{"compound": "Mn", "space_group": "R-3m", "method": "DFT (r2SCAN)", "electronic DOS in a window of about ±0.2 eV centered on the Fermi energy [states/eV per atom]": 1.302, "Fermi-surface average of vF [10⁵ m/s]": 2.996}
{"compound": "Ir3Rh (111)", "space_group": "Pm-3m", "system": "17.6 Å film", "method": "DFT-PBEsol", "remark": "doubtful", "electronic DOS in a window of about ±0.2 eV centered on the Fermi energy [states/eV per atom]": 1.067}
{"compound": "Ta2Rh2In", "system": "(001) film, about 8 Å thick (on the ordered crystal's own axes), with Mo for the outermost Ta", "method": "MS-PBEl", "electronic DOS in a window of about ±0.2 eV centered on the Fermi energy [states/eV per atom]": 1.401}
{"compound": "Ag7Zn2Ga2", "space_group": "Imm2", "system": "(010) surface, 17.6 Å film", "method": "DFT (r2SCAN)", "electronic DOS in a window of about ±0.2 eV centered on the Fermi energy [states/eV per atom]": 0.279}
{"compound": "Y3Cu4Si2 (001)", "space_group": "C2/m", "system": "7.7 Å film", "method": "r2SCAN+SOC", "electronic DOS in a window of about ±0.2 eV centered on the Fermi energy [states/eV per atom]": 0.472}
{"compound": "Cu3Si", "space_group": "P63/mmc", "system": "(0001) surface, 10.2 Å film", "method": "r2SCAN+D4", "electronic DOS in a window of about ±0.2 eV centered on the Fermi energy [states/eV per atom]": 0.357}
{"compound": "ZrIrAs (10-10)", "space_group": "P-62m", "system": "22.7 Å film", "method": "SCAN+rVV10", "electronic DOS in a window of about ±0.2 eV centered on the Fermi energy [states/eV per atom]": 0.488}
{"compound": "AgCu2Al (110)", "space_group": "P4mm", "system": "6.5 Å film", "method": "GAM", "remark": "doubtful: the k-mesh, or the interpolation on it, may be too coarse", "electronic DOS in a window of about ±0.2 eV centered on the Fermi energy [states/eV per atom]": 0.314}
{"compound": "SrCuGe (11-20)", "space_group": "P6_3/mmc", "system": "4.1 Å film", "method": "DFT-PBEsol", "electronic DOS in a window of about ±0.2 eV centered on the Fermi energy [states/eV per atom]": 1.361}
{"compound": "Au7Ag5 (010)", "space_group": "C2/m", "system": "8.6 Å film", "method": "DFT-PBEsol", "remark": "doubtful", "electronic DOS in a window of about ±0.2 eV centered on the Fermi energy [states/eV per atom]": 0.345}
{"compound": "Ti4In (010)", "space_group": "Immm", "system": "3.9 Å film", "method": "DFT (LDA)", "electronic DOS in a window of about ±0.2 eV centered on the Fermi energy [states/eV per atom]": 1.367}
{"compound": "Sn2HgBi2 (100)", "space_group": "P-1", "system": "13.2 Å film", "method": "DFT-PBEsol", "electronic DOS in a window of about ±0.2 eV centered on the Fermi energy [states/eV per atom]": 0.487}
{"compound": "Co2Pd2Ni (11-20)", "space_group": "R3m", "system": "7.8 Å film", "method": "DFT (r2SCAN)", "electronic DOS in a window of about ±0.2 eV centered on the Fermi energy [states/eV per atom]": 0.967, "spin polarization near the Fermi level [%]": -66.59, "maximum local spin moment [Bohr magnetons]": 2.096}
{"compound": "CdBiSb (11-20)", "space_group": "P3m1", "system": "8.5 Å film", "method": "DFT (r2SCAN)", "electronic DOS in a window of about ±0.2 eV centered on the Fermi energy [states/eV per atom]": 0.193}
{"compound": "TaCo", "space_group": "Cmcm", "system": "(110) surface, 8.5 Å film", "method": "DFT (r2SCAN)", "electronic DOS in a window of about ±0.2 eV centered on the Fermi energy [states/eV per atom]": 0.988}
{"compound": "Co3Pt4Cu (110)", "space_group": "P4/mmm", "system": "7.6 Å film", "method": "DFT-PBEsol", "electronic DOS in a window of about ±0.2 eV centered on the Fermi energy [states/eV per atom]": 1.193, "spin polarization near the Fermi level [%]": -57.29, "maximum local spin moment [Bohr magnetons]": 2.066}
{"compound": "Ti2NbSn (010)", "space_group": "Cmcm", "system": "9.6 Å film", "method": "DFT (r2SCAN)", "electronic DOS in a window of about ±0.2 eV centered on the Fermi energy [states/eV per atom]": 1.151}
{"compound": "BiGaSnTe", "space_group": "R3m", "method": "DFT (r2SCAN)", "electronic DOS in a window of about ±0.2 eV centered on the Fermi energy [states/eV per atom]": 0.056}
{"compound": "RhPd (10-11)", "space_group": "P-3m1", "system": "9.1 Å film", "method": "r2SCAN+SOC", "electronic DOS in a window of about ±0.2 eV centered on the Fermi energy [states/eV per atom]": 1.746}
{"compound": "Ti3SiC", "system": "(001) film, about 12 Å thick (on the ordered crystal's own axes), with Nb for the outermost Ti", "method": "DFT (r2SCAN)", "electronic DOS in a window of about ±0.2 eV centered on the Fermi energy [states/eV per atom]": 0.589}
{"compound": "Y2Sb (101)", "space_group": "P4/nmm", "system": "11.7 Å film", "method": "r2SCAN+SOC", "electronic DOS in a window of about ±0.2 eV centered on the Fermi energy [states/eV per atom]": 1.166}
{"compound": "CaMgGa2Al", "space_group": "I-4m2", "system": "(100) surface, 4.2 Å film", "method": "r2SCAN+rVV10", "electronic DOS in a window of about ±0.2 eV centered on the Fermi energy [states/eV per atom]": 0.435}
{"compound": "YCu4Zn2", "space_group": "I4/mmm", "method": "HISS", "electronic DOS in a window of about ±0.2 eV centered on the Fermi energy [states/eV per atom]": 0.383}
{"compound": "AuAg5", "space_group": "P4/mmm", "method": "HISS", "electronic DOS in a window of about ±0.2 eV centered on the Fermi energy [states/eV per atom]": 0.233}
{"compound": "Pt7Ga2Sn", "space_group": "I4/mmm", "system": "(100) surface, 6.1 Å film", "method": "DFT-PBEsol", "electronic DOS in a window of about ±0.2 eV centered on the Fermi energy [states/eV per atom]": 0.588}
{"compound": "Co2Cu2Al", "space_group": "R-3m", "system": "(10-11) surface, 6.6 Å film", "method": "DFT-PBEsol", "electronic DOS in a window of about ±0.2 eV centered on the Fermi energy [states/eV per atom]": 0.900, "spin polarization near the Fermi level [%]": -46.16, "maximum local spin moment [Bohr magnetons]": 1.484}
{"compound": "SrPtCuAs2", "space_group": "P4/nmm", "method": "DFT-PBEsol", "electronic DOS in a window of about ±0.2 eV centered on the Fermi energy [states/eV per atom]": 0.240, "arithmetic mean of the Voigt and Reuss shear moduli [GPa]": 38.58, "E_VRH [GPa]": 102.4, "elastic stiffness constant C11 [GPa]": 140.0, "elastic stiffness constant C12 [GPa]": 73.58, "elastic stiffness constant C13 [GPa]": 76.97}
{"compound": "Y3Ir (100)", "space_group": "Pnma", "system": "7.2 Å film", "method": "DFT (r2SCAN)", "electronic DOS in a window of about ±0.2 eV centered on the Fermi energy [states/eV per atom]": 1.270}
{"compound": "Zr2NbAg", "system": "(110) film, about 7 Å thick, with Cd for the outermost Ag", "method": "hybrid DFT (HSE06)", "electronic DOS in a window of about ±0.2 eV centered on the Fermi energy [states/eV per atom]": 0.894}
{"compound": "Hf2Si (100)", "space_group": "I4/mcm", "system": "6.5 Å film", "method": "DFT-PBEsol", "electronic DOS in a window of about ±0.2 eV centered on the Fermi energy [states/eV per atom]": 0.835}
{"compound": "Sc3AsTe", "space_group": "P21/m", "system": "(010) surface, 7.9 Å film", "method": "DFT (r2SCAN)", "electronic DOS in a window of about ±0.2 eV centered on the Fermi energy [states/eV per atom]": 0.862}
{"compound": "LaAlSi2", "space_group": "P-3m1", "system": "(11-20) surface, 6.2 Å film", "method": "rev-vdW-DF2", "remark": "doubtful", "electronic DOS in a window of about ±0.2 eV centered on the Fermi energy [states/eV per atom]": 0.279}